Computed values

Formula, Symmetry, Case, Theory, Remark, Result, measured
NbWSe4, Pmma, -, HSE06+D3(BJ), -, average volume per atom 19.6 Å^3/atom, -
Zr4FeGa, P4/mcc, -, r2SCAN, -, formation energy per atom -0.22 eV atom⁻¹, -
SrMg4AgZn2, "R-3m, #166", "Cd-on-Ag substitution, Cd doping level: 14.3%", rVV10, -, DOS near E_F (about ±0.4 eV) 0.449 states/eV per atom, -
Nb4CuGaC2, "P-6m2, #187", -, r2SCAN-L, -, calculated band-gap energy 0.00 eV, -
La2Pd3InSn4, "P-4m2, #115", "neutral In interstitial, relative to the pure elements, supercell of 30 atoms", MS-B86bl, doubtful: it includes the strain energy of another functional's geometry, formation energy E_f 3.36 eV, -
La8P4S3, "C2/m, #12", "neutral La-site vacancy (next to 3 P and 3 S), relative to the pure elements, supercell of 30 atoms", PET-MAD-S 1.6 (machine-learned potential), -, formation energy E_f 3.99 eV, -
(0001) α-quartz SiO2 surface, "P3_221, #154", 9.1 Å thick, PBEsol+D3(BJ), -, electron affinity 4.53 eV, "SiO2 (amorphous): electron affinity = 0.9 eV (300 K, approximate)"
Sc8As4S3, "C2/m, #12", "neutral As on the S site (site 1 of 2), 30-atom host supercell", HSE06, -, DOS near E_F (about ±0.4 eV) 0.323 states/eV per atom, -
(001) TiNb4C4 surface, "I4/m, #87", 4.4 Å thick, r2SCAN, -, ⟨d_NN⟩ 2.112 Å; film thickness measured between the outermost atomic centers 2.420 Å; shortest interatomic distance 2.099 Å, -
wolframite-type NiMoO4, -, "Ga-on-Ni substitution, 1 out of 4", PBEsol+DMFT, not the ground state, maximum long-time d-shell magnetic moment in the paramagnetic phase 1.813 μB; largest instantaneous d-shell moment m_inst 1.875 μB, -
K2RuF2Cl4, "C2/m, #12", -, HSE06, doubtful, calculated maximum bandgap in the neighbourhood of the Fermi energy 2.225 eV, -
half-Heusler CePtBi, -, -, LDA, -, DOS near E_F (about ±0.2 eV) 3.135 states/eV per atom; average Fermi velocity 0.499 10⁵ m/s; spin polarisation of the electronic states near the Fermi level 73.10 %; maximum spin magnetic moment on a single atom 0.680 μB, -
RuCoNi2, "R-3m, #166", -, PET-OMat-S (machine-learned potential), -, average volume per atom 11.8 Å^3/atom, -
ordered Ga0.5Al0.5As, "P-3m1, #164", "Si-on-Ga substitution, 1 out of 9", optPBE-vdW, -, DOS near E_F (about ±0.4 eV) 0.365 states/eV per atom, -
Ag2CdP2S6, "C2/c, #15", "isolated sheet, thickness 1 layer", r2SCAN+D4, -, electron affinity 3.77 eV, -
Ti7Cu3Al4, P4mm, -, optB88-vdW, -, DOS near E_F (about ±0.4 eV) 0.979 states/eV per atom, -
BaSnBi2, -, "(001) thin film, thickness: approx. 9 Å, indexing: ordered cell, substitution: P for outermost Bi", PBEsol, -, ⟨d_NN⟩ 2.876 Å; nearest-neighbor distance between a substituted site and the rest of the film 2.709 Å, -
Ba5AuAg4, "P4/mmm, #123", "neutral Ba on the Au site, 40-atom host supercell", BEEF-vdW, -, DOS near E_F (about ±0.4 eV) 0.844 states/eV per atom, -
Co2TiSnO6, "R3, #146", -, PBEsol+U, "doubtful: the run may have ended in a false, metastable or unconverged electronic or spin state", DOS near E_F (about ±0.4 eV) 0.271 states/eV per atom; spin polarisation of the electronic states near the Fermi level -100 %, -
2H-NbS2, P63/mmc, "Li substituting for Nb, 1 in 8", LDA, doubtful: it includes the strain energy of another functional's geometry, ΔE_sub 3.33 eV, -
Ga4NPAs2, "Amm2, #38", "neutral Ga-site vacancy (next to 2 N), relative to the pure elements, supercell of 32 atoms", r2SCAN, -, formation energy E_f 2.19 eV, -
CaTiO3, R-3, "(10-11) surface, 8.7 Å film", r2SCAN+rVV10, -, ionization energy 5.11 eV, -
FeCoPtNi, R3m, -, r2SCAN, -, calculated band-gap energy 0.00 eV, -
(110) Y2Sb surface, "Pnma, #62", 7.6 Å thick, PBEsol, -, specific surface energy 1.07 J/m^2, -
Cu9Al2Ge, "P4/mmm, #123", "neutral O interstitial defect, relative to the pure elements, supercell of 48 atoms", r2SCAN, -, formation energy E_f -0.92 eV, -
Nb8TaAl3Mo4, "Pm-3m, #221", -, PET-OMat-S (machine-learned potential), -, bulk modulus B_0 173 GPa, -
(110) PdAu2Sn4 surface, "C2/m, #12", 11.7 Å thick, MACE-MPA-0 (machine-learned potential), -, specific surface energy 0.56 J/m^2, -
Ta4V3, "P6/mmm, #191", "neutral Ta on the vanadium site, 28-atom host supercell", vdW-DF3-opt2, -, DOS near E_F (about ±0.4 eV) 1.042 states/eV per atom, -
TaWC2, -, "(11-20) thin film, ~7 Å thick", optB88-vdW, -, vacuum work function 4.68 eV, -
beta1-Cu3Al, Fm-3m, "Cd substituting for Al, 1 in 8", r2SCAN, -, DOS near E_F (about ±0.4 eV) 0.262 states/eV per atom, -
Hf3VS2Se6, "Cm, #8", -, r2SCAN+D3(BJ), -, lattice constant a 13.67 Å; unit-cell edge length b 3.679 Å; unit-cell parameter c 12.57 Å; volumetric mass density 6.659 g cm⁻³; ⟨d_NN⟩ 2.543 Å; cell angle beta (conventional cell) 117.5 degrees, -
(0001) TiZn3 surface, "P6_3/mmc, #194", 10.7 Å thick, PBEsol, -, DOS near E_F (about ±0.2 eV) 0.867 states/eV per atom, -